LDA on r2SCAN+rVV10 geometries gives a freestanding ZrO₂ membrane with (110) faces and 6 cation layers, derived from the tetragonal P42/nmc polymorph (Miller indices referred to a 3.6 × 3.6 × 5.2 Å cell, 2 HCl adsorbed per 26 Å² surface cell on each side) (remark: not checked against measurements) an energy of the crystal that it was cut from relative to the bulk monoclinic (P21/c) phase of 54.7 meV per cation. r2SCAN+rVV10 gives an O atom (bonded to H and C; donating an H bond to O) of intact adsorbed hexafluoroacetylacetone (enol) on clean (0001)-oriented α-Al₂O₃ surface (surface coverage 0.73 nm⁻²) (remark: at best metastable, as a reacted form is lower; a bond of the surface opens) a bond length O-H of 0.99 Å, a bond length O-C of 1.33 Å, a hydrogen-bond length from H to its acceptor (donated to O) of 1.69 Å and a height above the adsorbate-free surface's top heavy atom of 3.5 Å. LAK on r2SCAN geometries predicts that an O atom (neighbours Ga at 1.81 Å (which has 3 O), Zn at 1.97 Å (4 O), In at 2.10 Å (6 O); 3.04 Å from the defect) at an O vacancy (charge +1; the missing O was bonded to 1 In, 1 Ga and 1 Zn; nearest metals Ga at 1.8 Å, Zn at 1.9 Å, In at 2.4 Å, Zn at 3.3 Å and Zn at 3.4 Å) in amorphous In-Ga-Zn oxide (In:Ga:Zn = 2:1:2) (remark: a learned potential made the glass; this form is never the stable one in HSE06) has a net s spin on the atom (in its PAW sphere) of 0.004 electrons and a net p spin on the atom (in its PAW sphere) of 0.051 electrons. rev-vdW-DF2 gives the reaction ScCl* + H* → Sc* + HCl* on Al/Sc-terminated Al₃Sc(111) (remark: this method missed its lab check; no saddle, and the path may rise further) an energy of the proposed path's top above the separately adsorbed reactants of 2.90 eV. RPBE//rev-vdW-DF2 predicts that Ti(HN(CH3)2)(NH2)Cp adsorbed on N/Ti-terminated TiN(100) (remark: the same calculation in rev-vdW-DF2 missed its lab check) has a formation energy (against Ti(s), CH4(g), NH3(g) and H2(g)) of 7.62 eV. DFT-HSE06 predicts that As on Ga's site in wurtzite GaN (P63mc) (net spin 0 μB at charge +2 and 1 μB at charge +1) (remark: one charge is never the lowest (negative U); such values missed their lab check) has a relaxation energy (charge +2, from the geometry of charge +1) of 1.45 eV, a Huang Rhys factor (charge +2, from the geometry of charge +1) of 22, an effective phonon energy (charge +2, along the +2/+1 configuration coordinate) of 64 meV, an effective phonon energy (charge +1, along the +2/+1 configuration coordinate) of 41 meV and an emission width at 0 K (hole capture at charge +1) of 0.65 eV. ωB97M-V/C-PCM//B3LYP-D4 gives the aqueous cleavage of the In-O bond of In(OH)2(H2O)-OIn(OH)2(H2O) (a cluster model of In2O3) by oxalic acid (3 additional explicit waters, etchant concentration 1 mol/L, via initial coordination of the entering group to the metal) (remark: this method missed its lab check; no saddle was found, so a constrained structure stands in for it; includes the metal's uptake of water; the metal may hold too few waters; forms with a further bridge, which can be much lower, were left out) a Gibbs energy of the third transition state relative to the separated reactants (In-O breaks, 25 °C) of -76.7 kJ/mol. DFT-r2SCAN gives an O atom (bonded to 1 Ga and 2 Zn at 1.86 to 1.99 Å) in amorphous In-Ga-Zn oxide (In:Ga:Zn = 1:3:6) (defect-free, quenched sample 2) (remark: such values missed their lab check; a learned potential made the glass) a quadrupole coupling C_Q of ¹⁷O of 4.27 MHz and a field-gradient asymmetry η of 0.29. CCSD(T)//ωB97X-D3(BJ) gives the unimolecular gas-phase decomposition of Ir(PH₃) to Ir + PH₃ (remark: not checked against measurements; includes a large, rough spin-orbit shift) a bond dissociation energy at 0 K of 2.18 eV. PBE0-D3(BJ)//ωB97X-D3(BJ) predicts that the reaction TiO(OH)(g) + e⁻ → TiO⁺(g) + OH(g) + 2e⁻ (remark: not checked against measurements) has a thermochemical threshold energy at 0 K of 11.41 eV. DFT-r2SCAN predicts that the 14 O atoms (those within 4 Å of the defect) at an O vacancy holding one H (charge -1; as H on metal; the missing O was bonded to 1 Ga and 3 Zn; nearest metals Zn at 1.7 Å, Zn at 1.8 Å, Zn at 2.3 Å, Ga at 2.8 Å and In at 3.5 Å) in amorphous indium gallium zinc oxide with an atomic ratio of In:Ga:Zn = 1:2:1 (remark: not checked against measurements; a learned potential made the glass; metals trap two of the electrons, and in HSE06 such forms are almost never as stable as charge +1; without the cell's charged background, about 0.2 eV higher per unit of positive charge) has a mean initial-state O 1s binding-energy shift (relative to the same atoms without the defect) of 0.04 eV. LAK on r2SCAN geometries predicts that an O atom (bonded to 2 In and 1 Zn; 3.20 Å from the defect) at an O vacancy (charge +2; the missing O was bonded to 2 In, 1 Ga and 1 Zn; nearest metals In at 2.1 Å, Zn at 2.4 Å, Ga at 2.4 Å, In at 2.7 Å and In at 3.5 Å) in amorphous indium gallium zinc oxide with an atomic ratio of In:Ga:Zn = 2:1:1 (remark: such values missed their lab check; a learned potential made the glass; the structure isn't a minimum in HSE06) has a quadrupole coupling C_Q of ¹⁷O of 6.00 MHz. DFT-r2SCAN predicts that Zn on Si's site in diamond cubic Si (Fd-3m) (neutral, 2 unpaired electrons) (remark: rough, as its electronic state depends on the k-points; sensitive to a small gap between the defect's levels) has an on-site force constant of Zn (softest direction) of 5.6 eV/Å², an on-site force constant of Zn (intermediate direction) of 5.6 eV/Å² and an on-site force constant of Zn (stiffest direction) of 9.8 eV/Å². r2SCAN with HSE06 band edges gives W at an interstitial site (Wᵢ) in YAG (Al₅Y₃O₁₂) (remark: a lower state may be missing; spin-orbit coupling matters here, and is left out; less sure for a partly filled d or f shell; a charge may not be stable; the host's gap may be too narrow) a transition level above valence band (+2/+1) of 4.70 eV, a transition level below conduction band (+2/+1) of 1.55 eV, a transition level above valence band (+1/0) of 4.82 eV and a transition level below conduction band (+1/0) of 1.43 eV. DFT-r2SCAN predicts that a Ga atom (neighbours O at 1.85, 1.85, 1.87 and 1.88 Å; nearest metal In at 3.06 Å; 3.54 Å from the defect) at an O vacancy holding one H (charge 0; as H on metal; the missing O was bonded to 2 In and 1 Ga; nearest metals Ga at 1.7 Å, In at 2.7 Å, Zn at 3.3 Å, Ga at 3.3 Å and In at 3.4 Å) in low-density amorphous InGaZnO₄ (4.75 g/cm³) (remark: not checked against measurements; a learned potential made the glass; this method's Ga and In couplings were 30 to 70% too small in two measured radicals; the isotropic part lacks core polarization) has an isotropic ⁶⁹Ga hyperfine coupling of 83.4 MHz, a principal ⁶⁹Ga hyperfine value (smallest in size) of 81.4 MHz, a principal ⁶⁹Ga hyperfine value (middle in size) of 83.6 MHz and a principal ⁶⁹Ga hyperfine value (largest in size) of 85.1 MHz. PBE0-D3(BJ)//ωB97X-D3(BJ) predicts that gaseous SiCl3(OAc) (name: (acetato)trichlorosilane) (remark: not checked against measurements) has a vertical ionization energy of 10.63 eV, an adiabatic ionization energy of 9.95 eV, an adiabatic electron affinity of 0.62 eV and an anion vertical detachment energy of 2.82 eV.